Computed values

Within MS-PBEl, Mg$_{3}$NbAu$_{4}$ (No. 123) (+2% biaxial strain in the (001) plane, other dimensions held) is found to have a density of states within about 0.2 eV of the Fermi energy of 0.417 states/eV per atom, a strain energy of 9.308 meV atom⁻¹ and an avg. in-plane stress (+ = tension) of 4.153 GPa.

PtCu$_{5}$Co$_{4}$ (No. 156) was studied in DFT-PBEsol, where its density of states within about 0.2 eV of the Fermi energy equals 0.797 states/eV per atom, its spin polarization P close to the Fermi level equals -54.29 % and its maximum local spin moment equals 1.654 μ_B.

Within vdW-DF-C09, CoAsS (Pmn21) is found to have a density of states within about 0.2 eV of the Fermi energy of 0.097 states/eV per atom.

PdTl$_{2}$F$_{5}$ (No. 123) was studied in OFR2, where its density of states within about 0.2 eV of the Fermi energy equals 0.068 states/eV per atom.

BaSrHg2Sb2 (P-3m1) (at 4 GPa) was studied in WC, where its density of states within about 0.2 eV of the Fermi energy equals 0.304 states/eV per atom.

PtAg2Sn4 (C2/m) was studied in DFT-r2SCAN, where its density of states within about 0.2 eV of the Fermi energy equals 0.294 states/eV per atom.

Within DFT (LDA), W$_{2}$TiS$_{2}$Se$_{4}$ (No. 156) (-1.2% uniaxial strain along [11-20]) is found to have a density of states within about 0.2 eV of the Fermi energy of 0.252 states/eV per atom.

Y$_{4}$Ir$_{3}$Au (No. 123) (at 1.5 GPa) was studied in r²SCAN-L (remark: doubtful), where its density of states within about 0.2 eV of the Fermi energy equals 0.453 states/eV per atom.

MgCoSn$_{2}$ (No. 63) (on the lattice of MgIrSn2) was studied in revTPSS, where its density of states within about 0.2 eV of the Fermi energy equals 0.431 states/eV per atom.

MnNi$_{3}$S$_{4}$ (No. 215) was studied in GAM, where its density of states within about 0.2 eV of the Fermi energy equals 0.492 states/eV per atom, its G$_{Hill}$ equals 33.09 GPa, its aggregate Young's modulus Y (VRH) equals 84.53 GPa, its elastic constant C$_{11}$ equals 127.0 GPa, its elastic constant C$_{12}$ equals 31.39 GPa and its elastic constant C$_{44}$ equals 25.76 GPa.

Within DFT-r2SCAN, YScNb3C4 (Cm) (+2.4% biaxial strain in the (001) plane) is found to have a density of states within about 0.2 eV of the Fermi energy of 0.346 states/eV per atom, a strain energy of 20.37 meV atom⁻¹ and an avg. in-plane stress (+ = tension) of 9.557 GPa.

Within DFT-PBEsol, Zr$_{5}$TaGe$_{4}$ (No. 83) (+2% biaxial strain in the (001) plane, other dimensions held) (remark: doubtful: the k-mesh, or the interpolation on it, may be too coarse) is found to have a density of states within about 0.2 eV of the Fermi energy of 0.669 states/eV per atom.

white tin (Sn) (+2.4% uniaxial strain along [001]) was studied in DFT-PBEsol, where its density of states within about 0.2 eV of the Fermi energy equals 0.471 states/eV per atom, its ⟨v$_{F}$⟩ equals 12.46 10⁵ m/s and its uniaxial stress σ (positive in tension) equals 1.641 GPa.

Ta$_{5}$MoCo$_{4}$ (No. 123) was studied in DFT-r2SCAN, where its density of states within about 0.2 eV of the Fermi energy equals 1.048 states/eV per atom.

PtTe2 (P-3m1) (-1% biaxial strain in the (0001) plane) was studied in DFT-r2SCAN, where its density of states within about 0.2 eV of the Fermi energy equals 0.367 states/eV per atom, its ⟨v$_{F}$⟩ equals 4.927 10⁵ m/s, its strain energy equals 2.370 meV atom⁻¹ and its avg. in-plane stress (+ = tension) equals -1.454 GPa.

Within DFT (LDA), Mo2PtCo5 (Amm2) is found to have a density of states within about 0.2 eV of the Fermi energy of 1.040 states/eV per atom, a spin polarization P close to the Fermi level of -7.67 % and a maximum local spin moment of 0.359 μ_B.